HSE06+D3(BJ) run on interstitial H near the interface of amorphous HfO2 on monolayer WSe2, 0.3 Å into the monolayer WSe2 from interface 1, bonded to 1 O at charge +1, bonded to 1 Hf at charge -1 (remark: one site in one model; this method missed its lab check) finished: A_iso(1H) of the atom with the highest spin population, q = 0 = 561.3 MHz
DFT (LDA) run on bilayer of α-In2Se3-type In2S3 (fourfold side down) sliding from AbBcA BcCaB to AbBcA CaAbC stacking, stacking listed bottom to top, anions in uppercase (remark: not checked against measurements; a layer's own planes slip at some shifts, so it may keep its form only by symmetry) finished: a (fixed at the monolayer value) = 3.824 Å
rev-vdW-DF2//r2SCAN+rVV10 run on amorphous SiO₂ surface with an OH density of 4.1 nm⁻², reaction O-H* + Ru(EtCp)2 → O-Ru(EtCp)* + EtCpH (Ru(EtCp)2 = bis(ethylcyclopentadienyl)ruthenium) at a full inhibitor layer of butyl(dimethylamino)dimethylsilane (bound by SiMe2(nBu)(NMe2) + H* → SiC6H15* + C2H7N; 2.1 per nm²), slab cell with a surface area of 1.45 nm² (remark: not checked against measurements; one patch of a glass that a learned potential made; the slab has a lower form) finished: energy of the adsorbed products relative to the separated reactants = 1.50 eV
DFT (r2SCAN) run on zincblende GaP (F-43m), Hᵢ defect, q = -1 finished: nearest-neighbor H–Ga distance = 1.73 Å, H–Ga stretching force constant for the nearest Ga atom = 3.6 eV/Å², H–Ga distance (2nd to 4th nearest Ga atoms) = 2.36 Å, bond-stretching force constant between hydrogen and each of its 2nd to 4th closest gallium atoms = -0.8 eV/Å², d(H–P) for the 3 closest P atoms = 2.77 Å, H–P stretching force constant for the 3 nearest P neighbors = 1.6 eV/Å²
ωB97M-V//ωB97X-D3(BJ) run on O loss from GaO₂⁺ to give GaO⁺ in the gas phase (remark: not checked against measurements; unsure, as CCSD(T) disagrees; a ground state's spin is unsure) finished: fragmentation energy at 0 K = 2.46 eV
r2SCAN+rVV10 run on β-Si3N4(0001) with 6.0 NH2 and 6.0 NH per nm², reaction N-H* + B2H6 → N-B2H5* + H2 (first ligand exchange), 1.50 nm² cell (remark: other bonds change too; the saddle covers only a later part of the step) finished: zero-point correction to the activation barrier, from the start of the path = -0.19 eV, ZPE correction to the apparent activation barrier, measured from the separated reactants = -0.10 eV
PBEsol ΔSCF on r2SCAN+rVV10 geometries run on p(2×1)-O/Mo(110) (0.5 ML, threefold hollow), Cl atom (bonded to 3 Mo of the surface) of reacted SiCl4 (split into Cl3Si (on O) and Cl (on Mo)), adsorbed at a surface density of 0.89 × 10¹⁴ per cm² (remark: its lab check passed, but had no case like this; other products may be lower) finished: Cl 2p3/2 core-level binding energy relative to EF (calibrated against one experimental peak) = 199.19 eV
r2SCAN+rVV10 run on OH-terminated amorphous InGaZnO₄ (6.9 OH nm⁻²), N atom (bonded to 2 C and Hf; accepting an H bond from O; one of 2 alike) of intact adsorbed Hf(NMe2)4, adsorbed at a surface density of 0.86 × 10¹⁴ per cm² (remark: one small patch, and a learned potential made the glass; the surface is metastable, as it has a lower form) finished: bond distance R(N–C) = 1.46 Å, bond distance R(N–Hf) = 2.09 Å, H···A contact length of the accepted hydrogen bond (D = O) = 1.83 Å, height above the topmost non-hydrogen atom of the adsorbate-free surface = 0.7 Å
r2SCAN+rVV10 run on Pca2₁ Hf₀.₅Zr₀.₅O₂ with 3.12% Ta on cation sites and 1.56% N on anion sites, zero stress, single Zr₁₆Hf₁₅TaO₆₃N SQS, homogeneous polarization switching via the tetragonal phase (remark: this method missed its lab check; real films switch at far lower fields) finished: intrinsic coercive field from the maximum slope of the switching path, forward = 13.9 MV/cm, Ec (intrinsic, max. path slope, backward) = 14.8 MV/cm
ωB97M-V/C-PCM//B3LYP-D4 run on the aqueous cleavage of the Si-N bond of Si(NHSiH3)2(OH)-NHSiH3 (a cluster model of silicon nitride) by H3PO4, 3 further explicit waters, etchant at 1 mol/L, associative path (remark: this method missed its lab check) finished: free energy of the pre-reaction complex with respect to the isolated reactants at 25 °C = 27.6 kJ mol⁻¹, ΔG(INT1, adduct) at 25 °C relative to separated reactants = 32.0 kJ mol⁻¹, free energy of the hydrogen-transfer transition state TS2 with respect to the isolated reactants at 25 °C = 40.4 kJ mol⁻¹, Gibbs energy ΔG of the 2nd intermediate (addition complex) relative to the infinitely separated reactants at 25 °C = 18.1 kJ mol⁻¹, ΔG‡ for Si-N bond cleavage via TS3 measured from the separated reactants at 25 °C = 32.3 kJ mol⁻¹, ΔGPC relative to isolated reactants (T = 25 °C) = -30.4 kJ mol⁻¹
RPBE//r2SCAN+rVV10 run on bare Ru(0001) surface, full inhibitor layer of CF3COOH (bound by CF3COOH → C2O2F3* + ½ H2), 1.57 nm² surface unit cell, packing density 6.3 molecules/nm² (remark: r2SCAN+rVV10 missed its lab check on layers' densities and losses) finished: average energy change of the reaction per molecule = 0.06 eV, ΔE_rxn for re-adsorbing the most weakly bound molecule = 2.24 eV
PW6B95-D3(BJ)//ωB97X-D3(BJ) run on bimolecular gas-phase exchange RuF₅ + SiH₂Cl₂ → RuHF₄ + SiHCl₂F (remark: not checked against measurements) finished: heat of reaction ΔH at 298 K = -228.9 kJ mol⁻¹
optB88-vdW//rev-vdW-DF2 run on CO2 adsorbed on Ir(211) (remark: the same calculation in rev-vdW-DF2 missed its lab check) finished: energy of adsorption (negative = exothermic) = -0.61 eV, formation energy taking H₂O(g), CH₄(g) and H₂(g) as reference states = 1.26 eV
ωB97M-V/C-PCM//B3LYP-D4 run on reaction in water in which H₂O₂ oxidizes the Si–H bond of Si(SiH₃)₂(OH)–H (a molecular model of silicon), stepwise oxidation mechanism, 3 additional explicit waters, etchant concentration 1 mol/L (remark: this method missed its lab check) finished: free energy of the pre-reaction complex with respect to the isolated reactants at 25 °C = 25.0 kJ mol⁻¹, G_rel of the 1st TS (Si–O formation with 3-fold H transfer, 25 °C, separated reactants as reference) = 90.8 kJ mol⁻¹, free energy of the adduct intermediate relative to the isolated reactants at 25 °C = 35.1 kJ mol⁻¹, ΔGPC relative to isolated reactants (T = 25 °C) = -421.0 kJ mol⁻¹
RPBE//rev-vdW-DF2 run on RuCl3 adsorbed on Ru/Si-terminated CsCl-type RuSi(110) (remark: the same calculation in rev-vdW-DF2 missed its lab check) finished: energy of adsorption (negative = exothermic) = -2.78 eV, E_form (ref. Ru(s), HCl(g), H₂(g)) = -0.58 eV
DFT-PBEsol run on halite-type GaN with scandium replacing 66.7% of the host cations, zero pressure, one Sc₃₂Ga₁₆N₄₈ SQS finished: unit-cell dimension a = 4.397 Å
hybrid DFT (HSE06) run on O vacancy with added 2 H near the interface of HfO2 on Si(001), 0.3 Å into the amorphous HfO2 from interface 1, the upper (001) face of Si against HfO2 (remark: one site in one model; not checked against measurements) finished: passivation energy gain relative to 2 free H atoms (positive = bound), for charge +1 both with and without the added atoms = 4.54 eV
PBEsol on rescaled r2SCAN geometries run on Al (Fm-3m), O-P pair (interstitial O and P on Al's site), 108-site supercell, 2.70 Å apart, sharing no host neighbours, O beside 3 Al (remark: not checked against measurements; takes r2SCAN's k-mesh correction, which is too large for this functional) finished: binding energy Eb (positive values indicate an attractive interaction) = -0.288 eV
DFT (r2SCAN) run on a-InGaZnO (In:Ga:Zn = 1:1:4), O atom (bonded to 4 Zn; 3.21 Å from the defect) at interstitial H (charge -1; as a hydroxyl; nearest metals Ga at 2.4 Å, Zn at 2.5 Å, Zn at 2.6 Å, Ga at 2.8 Å and Ga at 3.0 Å) (remark: such values missed their lab check; a learned potential made the glass; it may ionize in a larger cell; metals trap two of the electrons, and in HSE06 such forms are almost never as stable as charge +1; the sign means little, as η is near 1) finished: C_Q (e²qQ/h) of ¹⁷O = 2.54 MHz, asymmetry parameter η of the electric field gradient tensor = 0.98
r2SCAN+rVV10 run on NO adsorbed on a bare Si₀.₅Ge₀.₅(100) slab, p(2×2), dimers buckled, adsorbed without dissociation, 0.82/nm² (remark: this method missed its lab check; one random arrangement of the alloy; at best metastable, as a reacted form is lower in r2SCAN+rVV10; a bond of the surface opens) finished: adsorption energy, defined as E(adsorbate/surface) − E(surface) − E(free adsorbate) = -1.55 eV
harmonic transition-state theory on RPBE//rev-vdW-DF2 run on reaction MoF₆* + SiCl₃* → MoF₅* + SiCl₃F* on the Si-terminated tetragonal MoSi₂(112) surface (remark: the path may rise further; only an estimate, as no saddle converged; further bonds break past the saddle) finished: log10(kf/s⁻¹) at 200 °C, per site at unit coverages = -2.8, log10(kf/s⁻¹) at 300 °C, per site at unit coverages = -0.4, log10(kf/s⁻¹) at 400 °C, per site at unit coverages = 1.3, base-10 logarithm of the per-site reverse rate constant in s⁻¹ at 300 °C and unit coverages = 2.9
DFT (r2SCAN) run on a-HfO₂/a-InGaZn₄O₇ interface with a nearby oxygen vacancy, 0.6 Å into the amorphous InGaZn4O7 from interface 1, total charge 0, reaction: the O vacancy + H2 → 2 H on its cations (remark: one path at one site in one model; the H2 is bound to the site; the reactants have a lower arrangement; not checked against measurements) finished: forward barrier height = 0.03 eV
ωB97M-V//ωB97X-D3(BJ) run on gaseous Rh(NH2)2, name: diamidorhodium finished: quartet–doublet electronic energy gap (EQ − ED) = 0.41 eV
LDA on r2SCAN geometries run on TiC (Fm-3m), slip by 1/2[1-10] on (110), under 2% tensile biaxial strain in the plane (remark: not checked against measurements) finished: unstable stacking-fault energy, relaxed only along the normal = 2558 mJ/m²
PBE0-D3(BJ)/SMD//B3LYP-D4 run on the aqueous cleavage of the Si-Si bond of SiH3-SiH3 (a cluster model of silicon) by HF, 3 further explicit waters, etchant at 1 mol/L, associative path (remark: this method missed its lab check; in ωB97M-V/SMD it lies below a neighboring minimum, so is no barrier from that side) finished: G_rel of the 1st TS (Si–F formation with 2-fold H transfer, 25 °C, separated reactants as reference) = 83.4 kJ mol⁻¹
HSE06 on r2SCAN geometries run on a-InGaZnO (In:Ga:Zn = 1:4:1), Ga atom (bonded to 4 O; 3.69 Å from the defect) at interstitial H (charge -1; as H on metal; nearest metals Zn at 1.6 Å, Ga at 1.8 Å, Ga at 2.7 Å, Ga at 3.4 Å and Ga at 3.4 Å) (remark: such values missed their lab check; a learned potential made the glass; usually not the lowest form at this charge) finished: gallium-71 quadrupolar coupling C_Q = -12.9 MHz
RPBE//rev-vdW-DF2 run on the reaction RhCl(PF3)2* + Si* → Rh(PF3)2* + SiCl* on Rh(111) (remark: the saddle is only one stage's, and another may be higher; DFT didn't follow the whole path) finished: activation energy relative to the separately adsorbed reactants = 0.21 eV
ωB97M-V//ωB97X-D3(BJ) run on gas-phase electron-impact dissociative ionization e + CoFCl → CoF⁺ + Cl + 2e (remark: not checked against measurements) finished: 0 K thermochemical limit for the reaction = 12.96 eV
r2SCAN+rVV10 run on monoclinic ZrO₂ (P21/c), epitaxially strained to the (111) plane of the polar phase at +2% biaxial strain, in its own lowest-energy orientation finished: effective CN of Zr = 6.7, average first-shell bond length of Zr = 2.141 Å, effective CN of O = 3.4, average first-shell bond length of O = 2.138 Å
B2GP-PLYP-D3(BJ)//ωB97X-D3(BJ) run on the gas-phase dissociative ionization e⁻ + BMe2 → BMe⁺ + CH3 + 2 e⁻ (remark: not checked against measurements) finished: 0 K thermochemical limit for the reaction = 11.84 eV
DFT (r2SCAN) run on intermetallic NiAl (Pm-3m), Rh_Al defect finished: Rh Bader charge = -1.00 e, magnetic moment on the Rh atom = 0.0 μ_B, relaxation volume = 1.4 Å³, d_min(Rh-Ni) = 2.58 Å, d_min(Rh-Al) = 2.77 Å
r2SCAN + T-matrix and Boltzmann transport run on B3 AlAs, Bᵢ defect, q = +1, n_def = 1 × 10²⁰ cm⁻³, no scattering by free carriers (remark: this method missed its lab check on dopants that give free carriers; the defect's scattering is probably a little low) finished: ⟨τph-def⁻¹⟩ at 0.5 THz = 0.063 ns⁻¹, ⟨τph-def⁻¹⟩ at 1 THz = 1.6 ns⁻¹, ⟨τph-def⁻¹⟩ at 1.5 THz = 26 ns⁻¹, ⟨τph-def⁻¹⟩ at 2 THz = 180 ns⁻¹, ⟨τph-def⁻¹⟩ at 3 THz = 68 ns⁻¹, ⟨τph-def⁻¹⟩ at 4 THz = 58 ns⁻¹